First-principles data

Crystal & Symmetry & System & Functional & Remark & Result \\
\hline
Mo3Au5 & #65 & at p = 6 GPa & r2SCAN+rVV10 & - & average DOS within approximately ±0.2 eV of the Fermi level 1.139 states/eV per atom \\
LaAuZnBi2 & P3m1 & - & SCAN & doubtful: the average over energy may be far from the value at the Fermi level itself, and can even change the other way & average DOS within approximately ±0.2 eV of the Fermi level 0.054 states/eV per atom \\
HfZrNb2N4 & P3m1 & on the lattice of HfZrRu2N4 & HSE06+D3(BJ) & - & average DOS within approximately ±0.2 eV of the Fermi level 0.251 states/eV per atom \\
NbWMoSe6 & P3m1 & - & PBEsol & - & average DOS within approximately ±0.2 eV of the Fermi level 0.310 states/eV per atom \\
MnFe5GeGa & #38 & uniaxial ε_[010] = +1.5%, ε_⊥ = 0 & HSE06 & - & average DOS within approximately ±0.2 eV of the Fermi level 0.323 states/eV per atom; spin polarization P close to the Fermi level -18.00 %; largest local magnetic moment (spin contribution) 4.018 μB \\
U2Co2Ga & #127 & - & PBEsol & doubtful & average DOS within approximately ±0.2 eV of the Fermi level 1.539 states/eV per atom \\
V7Cu & #139 & - & optB86b-vdW & - & average DOS within approximately ±0.2 eV of the Fermi level 1.244 states/eV per atom \\
Sc5Ag4In & #123 & (001) biaxial strain, ε = +0.75% & r2SCAN & - & average DOS within approximately ±0.2 eV of the Fermi level 0.727 states/eV per atom; E(ε) − E(0) 0.662 meV per atom; average in-plane stress (tensile positive) 0.733 GPa \\
Zr2Sn & #140 & - & LDA & - & average DOS within approximately ±0.2 eV of the Fermi level 0.559 states/eV per atom \\
La4SbP2Se & #10 & - & MS0 & - & average DOS within approximately ±0.2 eV of the Fermi level 0.296 states/eV per atom \\
TiNiPtAl & F-43m & - & LDA & - & average DOS within approximately ±0.2 eV of the Fermi level 0.850 states/eV per atom; mean carrier speed at the Fermi energy 2.871 10⁵ m/s \\
MoP & P-6m2 & +1.2% shear strain between [11-20] and [0001] & LDA & - & average DOS within approximately ±0.2 eV of the Fermi level 0.379 states/eV per atom; mean carrier speed at the Fermi energy 6.357 10⁵ m/s; E(ε) − E(0) 1.185 meV per atom; shearing stress 2.270 GPa \\
PdAg & #11 & with the lattice vectors of AuAg & optB88-vdW & - & average DOS within approximately ±0.2 eV of the Fermi level 0.484 states/eV per atom; mean carrier speed at the Fermi energy 5.540 10⁵ m/s \\
hexagonal zirconium monoxide & #189 & - & HSE12s & - & average DOS within approximately ±0.2 eV of the Fermi level 0.020 states/eV per atom \\
AgInSn & C2/m & +2% uniaxial strain along [001], other dimensions held & r2SCAN+SOC & - & average DOS within approximately ±0.2 eV of the Fermi level 0.447 states/eV per atom \\
WFe2Ni & #123 & biaxially strained by +1.6% in the (001) plane, cell otherwise fixed & LDA & - & average DOS within approximately ±0.2 eV of the Fermi level 0.949 states/eV per atom; mean carrier speed at the Fermi energy 2.598 10⁵ m/s; largest local magnetic moment (spin contribution) 0.000 μB \\
IrCuO4 & Cmmm & - & HSE06 & doubtful: the run may have ended in a false, metastable or unconverged electronic or spin state & average DOS within approximately ±0.2 eV of the Fermi level 0.170 states/eV per atom; spin polarization P close to the Fermi level 7.57 %; largest local magnetic moment (spin contribution) 0.818 μB \\
tantalum mononitride & #194 & at p = 1.5 GPa & optB86b-vdW & - & average DOS within approximately ±0.2 eV of the Fermi level 0.260 states/eV per atom; mean carrier speed at the Fermi energy 4.794 10⁵ m/s \\
Fe6BP2 & #189 & FM & r2SCAN-L & - & average DOS within approximately ±0.2 eV of the Fermi level 0.547 states/eV per atom; spin polarization P close to the Fermi level -69.59 %; largest local magnetic moment (spin contribution) 2.224 μB \\
Sr3SiO & Pm-3m & on the lattice of Ca3SiO & r2SCAN & - & average DOS within approximately ±0.2 eV of the Fermi level 0.029 states/eV per atom \\
TaRh2 & #71 & with the lattice vectors of TaPd2 & r2SCAN & - & average DOS within approximately ±0.2 eV of the Fermi level 1.056 states/eV per atom; mean carrier speed at the Fermi energy 3.172 10⁵ m/s; Voigt–Reuss–Hill shear modulus 44.46 GPa; Young's modulus E in the Hill approximation 124.9 GPa; Poisson's ratio from the Hill-averaged bulk and shear moduli 0.405; polycrystalline longitudinal elastic wave velocity v_l 4.493 km/s \\
Ti3NbFe2 & #123 & - & r2SCAN+SOC & - & average DOS within approximately ±0.2 eV of the Fermi level 0.534 states/eV per atom \\
KPbTa2O6 & #225 & ε_[110] = +1%, uniaxial & OFR2 & - & average DOS within approximately ±0.2 eV of the Fermi level 0.249 states/eV per atom \\
Al5N2As2Sb & R3m & - & r2SCAN & - & average DOS within approximately ±0.2 eV of the Fermi level 0.106 states/eV per atom \\